First-principles data

Task: estimate the HSE06 result for Cs2Mn(CO3)2 in R-3m, rhombohedral.
Answer: theoretical band gap E_g 5.6 eV